r2SCAN gives MgHf2Zn6 (P6/mmm) an interband ε2 (3 eV) of 14 and an interband ε2 (5 eV) of 8.0. r2SCAN+rVV10 predicts that TlMnScTe3 (#63) has an electron mass (along c) of 1.3 m_e, an electron mass (along a) of 2.6 m_e and an electron mass (along b) of 2.8 m_e. r2SCAN+rVV10 gives KPbMgCl6 (#163) a quadrupole coupling size (Cl) of 19.8 MHz and a highest NQR line (Cl) of 10.8 MHz. r2SCAN gives LaGeSi (#74) an electrons per atom (filled shells, La 5d) of 2.2, a band centre from the Fermi level (filled shells, La 5d) of -2.63 eV, an electrons per atom (filled shells, La 4f) of 0.2, a band centre from the Fermi level (filled shells, La 4f) of -1.52 eV, an electrons per atom (filled shells, Ge 4s) of 1.3 and a band centre from the Fermi level (filled shells, Ge 4s) of -8.88 eV.